Calculated properties

We ran PET-OMAD-S (machine-learned potential) on a H$_{\mathrm{i}}$[0] center in D019 Mg$_{3}$Y (Y-rich environment, 24 atoms per supercell) and found that its defect formation energy is -0.54 eV. When a Sn$_{\mathrm{Mg}}$[0] center (4-fold site) in Mg$_{4}$SnSiO$_{8}$ (space group No. 12) (28-atom simulation cell) is calculated with r2SCAN meta-GGA, the computed max. energy gap near E$_{F}$ is 2.046 eV and the computed highest occupied to lowest unoccupied eigenvalue gap is 2.046 eV. We ran GGA-PBEsol on Bi substituting for Si in LaCu2GeSi (space group I4mm) (1 in 5) and found that its substitution energy E$_{sub}$ is 0.88 eV. We ran GGA-PBEsol on a Pb$_{\mathrm{In}}$ center in InAl$_{5}$Sb$_{6}$ (space group No. 156) (1 out of 4) (remark: doubtful: the moment doesn't fit the electron count, so bands are partly filled on this k-mesh) and found that its computed highest occupied to lowest unoccupied eigenvalue gap is 0.000 eV. We ran r2SCAN+rVV10 on the (110) facet of Y$_{4}$CoPd (space group No. 15) (12.7 Å thick layer) and found that its surface energy γ is 1.08 J/m^2. We ran HSE06 hybrid DFT on the (001) facet of CuTeSe (space group No. 198) (9.4 Å thick layer) (remark: doubtful: it includes the strain energy of another functional's geometry) and found that its surface energy γ is 0.02 J/m^2. We ran GGA-PBEsol on Ta substituting for V (15-fold site) in V3C (space group Cmcm) (1 in 18) and found that its density of electronic states g(E) within roughly 0.4 eV on either side of the Fermi level is 0.563 states/eV per atom. We ran r2SCAN+rVV10 on a V$_{\mathrm{Se}}$[0] center (site 2 of 5) in ordered Hg$_{0.4}$Zn$_{0.6}$Se (space group No. 8) (30-atom supercell, elemental reference states) and found that its defect formation energy is 1.39 eV.